TiW2MnFe5Al3 (I-4m2, #119) | r²SCAN | bulk modulus K: 245 GPa
Ca5La2Ti8O24 (Pm), interstitial H | a hydrogen-like model (on r2SCAN's band mass) (remark: a hydrogen-like estimate) | donor level below the CBM: 0.00 eV | deepest defect level measured from the nearest band edge: 0.00 eV
SiS2 (P21/c) | r2SCAN+D4 | sliding energy barrier: 0.68 meV Å⁻² | interlayer sliding barrier (at the harder gap if there are two): 0.68 meV Å⁻²
SmScSeS2 (Pna2_1, #33), (010) surface | r²SCAN | surface energy σ: 0.79 J/m^2
Ti2MoReRh2C3 (P6_3mc, #186), (0001) surface, slab: large | RPBE | DFT-RPBE H2O adsorption energy: -0.21 eV | DFT-RPBE NH3 adsorption energy: -0.66 eV | E_ads(H2O) − E_ads(NH3) (RPBE): 0.45 eV
GdZn8In14AlSn8Sb32 (P-4, #81) | r2SCAN+rVV10 | bulk modulus K: 47 GPa
Bi2MgS4 (Fd-3m) | r2SCAN+rVV10 | ρ_calc: 5.24 g/cc | signed distance to the hull of all other phases (positive above): 63 meV per atom | atomisation energy per atom: 3.49 eV/atom
TlHf9TaO21 (P-1) | r²SCAN | shear elastic modulus: 64 GPa | E-modulus: 166 GPa